DFT results

With r2SCAN meta-GGA, we obtain for Gd substituting for Y in A-type Y2O3 [P-3m1] (1 in 18) a substitution energy of 0.37 eV. Calculations on the point defect Cr_Sc in perovskite yttrium scandate (1 in 8) with r2SCAN+rVV10 (remark: doubtful: it includes the strain energy of another functional's geometry) yield a substitution energy of 3.44 eV. With DFT (PBEsol), we obtain for Sb substituting for W (site 2 of 3) in TaW3N4 [Pmm2] (1 in 12) a substitution energy of 3.50 eV. With WC, we obtain for the point defect Ca_Mg in Mg₂Ga [#194] (1 in 36) (remark: doubtful: it includes the strain energy of another functional's geometry) a substitution energy of -0.82 eV. Calculations on the point defect Au_Cu in CaCu₃Ir₄O₁₂ [#204] (1 in 6) with DFT (PBEsol) yield a substitution energy of 1.53 eV. With HSE06 hybrid DFT, we obtain for the point defect Hf_Eu in KEuPdO₃ [#12] (1 in 6) a substitution energy of -1.12 eV. Calculations on Se substituting for Bi (site 1 of 2) in Rb3KNa2Bi2 [P3m1] (1 in 8) with SevenNet-l3i5 (machine-learned potential) yield a substitution energy of -1.24 eV. With r2SCAN meta-GGA, we obtain for the point defect Sn_As (9-fold site) in CaRh₆As₄ [#187] (1 in 12) a substitution energy of 0.54 eV. Calculations on the point defect Se_S (site 2 of 6) in MgCd₅S₆ [#156] (1 in 18) with DFT (PBEsol) yield a substitution energy of 0.20 eV. With r2SCAN+D3(BJ)-ATM, we obtain for Cd substituting for Al in In4AlAs4Sb [I-4m2] (1 in 5) (remark: doubtful: it includes the strain energy of another functional's geometry) a substitution energy of 0.98 eV. Calculations on the point defect Si_Co in L10 CoPt (1 in 16) with PET-OMat-S (machine-learned potential) yield a substitution energy of -0.95 eV. Calculations on the point defect P_O in RbAgO₂ [#15] (1 in 16) with HSE06 hybrid DFT yield a substitution energy of 2.31 eV. Calculations on the point defect As_Sn (site 2 of 4) in La₃Ru₂Sn₇ [#10] (1 in 14) with MACE-MPA-0 (machine-learned potential) yield a substitution energy of -0.37 eV. Calculations on Ga substituting for Si (next to 3 Ge, 3 Mo, 2 Si and 2 Ta) in TaMo3Ge4Si4 [Pm] (1 in 8) with HSE06 hybrid DFT yield a substitution energy of 0.92 eV. With SevenNet-0 (machine-learned potential), we obtain for the point defect Ga_Zn (14-fold site) in Y₄FeZn₃ [#123] (1 in 12) a substitution energy of -0.83 eV. Calculations on the point defect Ga_Cd (site 2 of 2) in Mg₃Cd₂HgS₆ [#8] (1 in 6) with r2SCAN+D4 (remark: doubtful: it includes the strain energy of another functional's geometry) yield a substitution energy of 1.11 eV. Calculations on the point defect Cl_S in Pt₂AgS₄ [#141] (1 in 16) with r2SCAN meta-GGA yield a substitution energy of -0.40 eV. With DFT (PBEsol), we obtain for the point defect W_Zn (site 1 of 2) in 4H-zinc sulfide (1 in 16) a substitution energy of 4.62 eV. Calculations on the point defect In_Al in Ti₃ZnAl [#15] (1 in 6) with HSE06 hybrid DFT yield a substitution energy of 0.32 eV. Calculations on Se substituting for Te (3-fold site) in In2Te3 [Cm] (1 in 21) with DFT-LDA (remark: doubtful: it includes the strain energy of another functional's geometry) yield a substitution energy of -0.28 eV. With SevenNet-0 (machine-learned potential), we obtain for the point defect Cl_O (site 2 of 3) in Ba₂Ir₃O₈ [#12] (1 in 16) a substitution energy of 0.67 eV. Calculations on the point defect As_Sn (next to 6 Nb and 6 Sn) in Nb₃TiC₂Sn₂ [#156] (1 in 8) with MACE-MPA-0 (machine-learned potential) yield a substitution energy of -0.27 eV. With DFT (PBEsol), we obtain for W substituting for Hf (site 1 of 2) in CaHf4S8 [R-3m] (1 in 8) (remark: doubtful) a substitution energy of 3.40 eV. With SCAN, we obtain for the point defect P_C (site 2 of 5) in SnSi₄C₅ [#8] (1 in 15) (remark: doubtful: it includes the strain energy of another functional's geometry) a substitution energy of 1.77 eV. Calculations on Hg substituting for Al (5-fold site) in CaPt4Al6 [P-6m2] (1 in 18) with r2SCAN+SOC (remark: doubtful: it includes the strain energy of another functional's geometry) yield a substitution energy of 1.85 eV. With DFT (PBEsol), we obtain for the point defect Se_Cl in YbH₂O₂Cl [#11] (1 in 4) a substitution energy of 1.84 eV. With r2SCAN+D4, we obtain for the point defect N_O (site 3 of 4) in Rb₄CuSi₂O₇ [#2] (1 in 14) a substitution energy of 5.41 eV. Calculations on the point defect Si_P in ScAgP₂O₇ [#5] (1 in 6) with PET-OMat-S (machine-learned potential) yield a substitution energy of -0.15 eV. With optPBE-vdW, we obtain for Si substituting for Al in Cu9GaAl2 [P4/mmm] (1 in 8) (remark: doubtful: it includes the strain energy of another functional's geometry) a substitution energy of 0.82 eV. Calculations on the point defect Ca_Cu in T′-phase lanthanum cuprate (1 in 5) with vdW-DF3-opt1 (remark: doubtful: it includes the strain energy of another functional's geometry) yield a substitution energy of -4.29 eV. Calculations on Si substituting for Al (site 2 of 3) in Ga5Al3As8 [R3m] (1 in 9) with HSE06 hybrid DFT (remark: doubtful: it includes the strain energy of another functional's geometry) yield a substitution energy of 2.27 eV. Calculations on Ge substituting for C (site 2 of 5) in Zr2Ta2MoC5 [Imm2] (1 in 15) with r2SCAN meta-GGA yield a substitution energy of 2.35 eV.